DFT results

## Au2ThSi2 (space group I4/mmm)
r²SCAN results
nearest neighbours (Si–Si): 2.31 Å
nearest neighbours (Au–Si): 2.57 Å
nearest neighbours (Th–Si): 3.29 Å

## La6In2Al (space group P-62m)
r²SCAN results
log moment slope with log volume: 0.76
hydrostatic bulk modulus: 39.6 GPa

## Pd5Rh4Ge4 (space group I4/m)
r²SCAN results
electrons per atom (filled shells, Rh 4d): 8.4
band centre from the Fermi level (filled shells, Rh 4d): -2.60 eV
electrons per atom (filled shells, Pd 4d): 9.3
band centre from the Fermi level (filled shells, Pd 4d): -3.22 eV
electrons per atom (filled shells, Ge 4s): 1.4
band centre from the Fermi level (filled shells, Ge 4s): -9.63 eV

## InCeCl4 (space group C2/c)
r2SCAN+U results
mean Bader basin volume (Ce): 20.3 Å³
mean Bader basin volume (In): 36.2 Å³
mean Bader basin volume (Cl): 34.6 Å³

## PdIr4Y5 (space group P4/mmm)
r²SCAN results
calculated band gap with spin-orbit coupling: 0.00 eV

## PuSr2S4 (space group Pbam)
r2SCAN+rVV10 results
magnetic moment: 0.57 μB per atom

## LiSiB6 (space group Cmce)
r²SCAN results
volume: 8.8 Å³ per atom

## CuCo5Hf6 (space group Immm)
r²SCAN results
magnetisation: 0.25 T
spin polarisation at Fermi level: 42 %

## cryolithionite (Al2Li3Na3F12)
HSE06 results
calculated band gap: 9.72 eV

## BiY2Cs3Te6 (space group C2/m)
r2SCAN+rVV10 results
electrons per atom (filled shells, Cs 5p): 6.0
band centre from the valence band top (filled shells, Cs 5p): -8.49 eV
electrons per atom (filled shells, Y 4d): 1.8
electrons per atom (filled shells, Bi 6s): 2.0
band centre from the valence band top (filled shells, Bi 6s): -10.24 eV
electrons per atom (filled shells, Bi 6p): 2.4

## C2H5N4O3PZn (space group C2/c)
r2SCAN+rVV10 results
electron effective mass: 5.90 electron masses

## SnMn2Tl3F9 (space group P-3m1)
r2SCAN+U results
mean spins with what they induce (Mn): 5 μB

## Li6I5Br (space group C2/m)
r2SCAN shifted to the HSE06 gap+SOC results
refractive index at long wavelengths: 1.99
electronic permittivity: 3.97
refractive index at 589 nm: 2.05
birefringence at long wavelengths: 0.001
birefringence at 589 nm: 0.001
Abbe number: 26

## SnY2CaC (space group P4/mmm)
r²SCAN results
colour CIELAB (L*): 70
colour CIELAB (a*): 2
colour CIELAB (b*): 0.00
colour CIELAB (C*): 2

## Au2La5Si2 (space group Cmce)
r²SCAN results
resistivity times mean free path along worst axis: 37.6 ×10⁻¹⁶ Ω m²

## Hf3PdSb7 (space group Pnma)
r²SCAN results
mean Bader basin volume (Hf): 15.5 Å³
mean Bader basin volume (Pd): 19.5 Å³
mean Bader basin volume (Sb): 27.0 Å³